Simulation summary

Bi2CdS4 (space group Fd-3m, cubic); r²SCAN; energy of formation -0.51 eV/atom
PdTeSe (space group Cc, monoclinic); r2SCAN+rVV10; energy of formation -0.34 eV/atom